When BaZn3 (space group P4/mmm) is calculated with PET-OMat-S (machine-learned potential), the formation energy is 0.0 eV atom⁻¹.

When TiZrSnSe6 (space group R3) is calculated with r2SCAN+rVV10, the formation energy is -1.0 eV atom⁻¹.